{"formula": "SrCa2YPd", "sg": "P2/m, no. 10", "case": "platinum dopant on a palladium site, 1 out of 6", "xc": "r²SCAN", "DOS within ~0.4 eV of EF [states/eV per atom]": 0.828}
{"formula": "SrMg9Y2", "sg": "C2/m, no. 12", "case": "cadmium dopant on a magnesium site (site 2 of 3), 1 out of 27", "xc": "GGA-PBEsol", "DOS within ~0.4 eV of EF [states/eV per atom]": 0.832}
{"formula": "AuBi2As", "sg": "R3m, no. 160", "case": "tin dopant on a bismuth site (site 1 of 2), 7.14% Sn doping", "xc": "OFR2", "DOS within ~0.4 eV of EF [states/eV per atom]": 0.446}
{"formula": "CuFe2S3", "sg": "Pnma", "case": "neutral Cu vacancy, 24-atom cell", "xc": "GGA-PBEsol", "DOS within ~0.4 eV of EF [states/eV per atom]": 0.731, "net magnetic moment of the simulation cell (spin only) [Bohr magnetons]": 0.054}